Calculated properties

When a Mn-for-Mo substitution (MnMo) (15-fold site) in Mo₄Ni₃ (space group Cmmm, No. 65) (sublattice concentration 1/16) is calculated with HSE06 hybrid DFT (remark: doubtful: the cells may be in different spin or electronic states, so their differences needn't come from the stated change), the near-Fermi-level density of states (DOS, window half-width ≈ 0.4 eV) is 0.550 states/eV per atom.

We ran HSE06 hybrid DFT on CaSb₃ (space group C2/m, No. 12) and found that its near-Fermi-level density of states (DOS, window half-width ≈ 0.4 eV) is 0.130 states/eV per atom.

When P substituting for Se in La3Se4 (space group I-43d) (6.25% P) is calculated with DFT (PBEsol), the near-Fermi-level density of states (DOS, window half-width ≈ 0.4 eV) is 0.626 states/eV per atom.

We ran HSE03 on a neutral interstitial O atom (Oᵢ) in TaZn₇ (space group Fm3̄m, No. 225) (simulation box of 32 atoms) and found that its near-Fermi-level density of states (DOS, window half-width ≈ 0.4 eV) is 0.288 states/eV per atom.

We ran DFT (PBEsol) on a Hg-for-In substitution (HgIn) in Au₅In (space group P4/mmm, No. 123) (sublattice concentration 1/4) and found that its near-Fermi-level density of states (DOS, window half-width ≈ 0.4 eV) is 0.330 states/eV per atom.

When Ga substituting for V in WV2O6 (space group P42/mnm) (1 in 8) is calculated with HSE06 hybrid DFT, the near-Fermi-level density of states (DOS, window half-width ≈ 0.4 eV) is 0.000 states/eV per atom, the total magnetic moment per cell is 14 μ_B and the highest spin moment of any atom is 1.649 μ_B.

We ran r2SCAN meta-GGA on Sr substituting for La in LaVNiP2 (space group I-4m2) (1 in 5) and found that its near-Fermi-level density of states (DOS, window half-width ≈ 0.4 eV) is 0.427 states/eV per atom, its spin polarisation in the vicinity of the Fermi level is 39.23 %, its total magnetic moment per cell is 8.903 μ_B and its highest spin moment of any atom is 1.496 μ_B.

When a La-for-Mo substitution (LaMo) in molybdenum phosphide (space group P3m1, No. 156) (sublattice concentration 1/18) is calculated with DFT (PBEsol), the near-Fermi-level density of states (DOS, window half-width ≈ 0.4 eV) is 0.429 states/eV per atom.

We ran r2SCAN meta-GGA on a Hg-for-Au substitution (HgAu) (site 1 of 2) in Mg₄Pd₅Au₄ (space group C2/m, No. 12) (x_Hg = 12.5%) and found that its near-Fermi-level density of states (DOS, window half-width ≈ 0.4 eV) is 0.325 states/eV per atom.

When a neutral H interstitial in HfTa3C2 (space group P63/mmc) (48-atom cell) is calculated with r2SCAN meta-GGA, the near-Fermi-level density of states (DOS, window half-width ≈ 0.4 eV) is 0.514 states/eV per atom.

We ran HSE06 hybrid DFT on a neutral Pt vacancy in PtPd3Al3Ge (space group R3) (32-atom cell) and found that its near-Fermi-level density of states (DOS, window half-width ≈ 0.4 eV) is 0.160 states/eV per atom.

When a neutral interstitial C atom (Cᵢ) in Ta₅BGe₃ (space group P6₃/mcm, No. 193) (simulation box of 36 atoms) is calculated with HSE06 hybrid DFT, the near-Fermi-level density of states (DOS, window half-width ≈ 0.4 eV) is 0.328 states/eV per atom.